Simulation summary

We ran DFT (LDA) on AlZnFeMn in Pmmm, no. 47 (remark: doubtful: it includes the strain energy of another functional's geometry) and found that its alloy formation enthalpy from the P4/mmm parent compounds Fe2ZnAl and Mn2ZnAl is -14.79 meV/atom.